[rev-vdW-DF2] F(ads) on NbSi2(10-12) (Si termination, Cl precoverage 5.2 nm⁻²), 1.53 nm² cell: q_ads (Bader) = -0.86 e, ΔWF on adsorption = 0.18 eV, highest harmonic vibrational frequency of the adsorbate = 603 cm-1
[rev-vdW-DF2] H2O adsorbed on Mo(321) precovered with 1.8 acac per nm², 1.67 nm² cell, acac: acetylacetonate (remark: the layer has a lower arrangement that the search missed): q_ads (Bader) = 0.02 e, ΔWF on adsorption = 0.19 eV, highest harmonic vibrational frequency of the adsorbate = 3648 cm-1
[rev-vdW-DF2] C2H2/Si-terminated Mo3Si(110) with an N precoverage of 11.8 nm⁻², 1.35 nm² cell (remark: the surface itself rearranges; the layer rearranges into a higher form than its reference, and a lower one may exist; the layer has a lower arrangement that the search missed; may include a further rebuilding of the surface): q_ads (Bader) = -1.05 e, ΔWF on adsorption = -0.17 eV, highest harmonic vibrational frequency of the adsorbate = 3042 cm-1
[rev-vdW-DF2] atomic Cl adsorbed on Si-terminated NiSi2(111) precovered with 3.5 CH3 per nm², 1.15 nm² cell: q_ads (Bader) = -0.73 e, ΔWF on adsorption = 0.24 eV, highest harmonic vibrational frequency of the adsorbate = 287 cm-1
[rev-vdW-DF2] NH2NH on EtCp-precovered Ir(211) (1.6 EtCp/nm²), 1.82 nm² cell: q_ads (Bader) = -0.16 e, ΔWF on adsorption = -0.26 eV, highest harmonic vibrational frequency of the adsorbate = 3367 cm-1
[rev-vdW-DF2] Cu(cyclo[CCHCHCHCH]) adsorbed on Al/Cu-terminated θ-CuAl2(101): q_ads (Bader) = -1.75 e, ΔΦ upon adsorption (1 adsorbate per 1.41 nm²) = -0.06 eV, highest harmonic vibrational frequency of the adsorbate = 3129 cm-1
[rev-vdW-DF2] Ru(chd)(CO)3 adsorbed on Al-terminated RuAl(100) precovered with 1.9 CH3CH(CH2)CH3 per nm², 1.61 nm² cell, chd: 1,3-cyclohexadiene: q_ads (Bader) = -1.81 e, ΔWF on adsorption = -0.01 eV, highest harmonic vibrational frequency of the adsorbate = 3093 cm-1
[r²SCAN+rVV10] Ti(OiPr)4 adsorbed on bare GaN(10-10), coverage 0.55 per nm², intact: adsorbate net charge from Bader analysis = -0.11 e, adsorption-induced change in vacuum level, ΔE_vac = -0.85 eV
[rev-vdW-DF2] CHCHN adsorbed on the (010) surface of NiSi with mixed Ni/Si termination (lattice parameters b < a < c): q_ads (Bader) = -2.06 e, ΔΦ upon adsorption (1 adsorbate per 1.16 nm²) = -0.28 eV, highest harmonic vibrational frequency of the adsorbate = 3028 cm-1
[rev-vdW-DF2] atomic Rh adsorbed on Al/Rh-terminated RhAl(110) precovered with 3.0 I per nm², 1.01 nm² cell: q_ads (Bader) = -0.90 e, ΔWF on adsorption = 0.01 eV, highest harmonic vibrational frequency of the adsorbate = 167 cm-1
[rev-vdW-DF2] Cl adatom on Ru(0001) precovered with 9.8 O atoms per nm², 1.02 nm² cell: q_ads (Bader) = -0.39 e, ΔWF on adsorption = -0.13 eV, highest harmonic vibrational frequency of the adsorbate = 253 cm-1
[r²SCAN+rVV10] pyridine adsorbed on bare amorphous HfO2, coverage 0.84 per nm², intact (remark: one small patch, and a learned potential made the glass): adsorbate net charge from Bader analysis = 0.09 e, adsorption-induced change in vacuum level, ΔE_vac = -1.26 eV